First-principles data

NaCuAs [P6_3/mmc, hexagonal]
functional: SCAN
N(E) within ~0.2 eV of E_F: 0.657 states/eV per atom